We ran HSE06 on r2SCAN geometries on SiO2 (P42/mnm) (rutile-type structure, in tension along [110], other stresses relaxed) (remark: past the first instability in r2SCAN; on a coarse k-mesh that may miss the band edges) and found that its Eg at the highest stress reached with r2SCAN is 6.32 eV.
We ran r2SCAN+rVV10 on tungsten sulfide (WS2) (P6_3/mmc) (2H polytype, in tension along [2-1-10], other stresses relaxed) (remark: on a k-mesh that may miss the band edges) and found that its theoretical band gap at 12.5% tensile strain is 0.38 eV and its theoretical band gap at 15% tensile strain is 0.26 eV.
We ran HSE06 on r2SCAN geometries on zirconium oxide (ZrO2) (Pca2_1) (polar orthorhombic structure, axes b < c < a, in tension along [010], other stresses relaxed) (remark: on a coarse k-mesh that may miss the band edges) and found that its Eg at the highest stress reached with r2SCAN is 4.78 eV.
We ran HSE06 on r2SCAN geometries on BN (P6_3mc) (wurtzite structure, in shear on (0001) along [2-1-10], other stresses relaxed) (remark: on a coarse k-mesh that may miss the band edges) and found that its Eg at the highest stress reached with r2SCAN is 4.33 eV.
When an ordered alloy with silicon at a site fraction x = 1/8 on the gallium sublattice of gallium nitride (GaN) (P6_3mc) (wurtzite structure, neutral Ga7SiN8 cell of symmetry P3m1, in tension along [0001], other stresses relaxed) is calculated with HSE06 on r2SCAN geometries (remark: on a coarse k-mesh that may miss the band edges), the band gap at the r2SCAN peak stress (highest occupied to lowest unoccupied level, zero if the solute adds carriers) is 0.00 eV.